First-principles data

1. CaCdOS [Pmm2]: HSE06 (remark: doubtful: the cell and its end members may not have kept one structure) E_mix (ref. Ca₂OS and Cd₂OS, both Pmmn) -15.21 meV atom⁻¹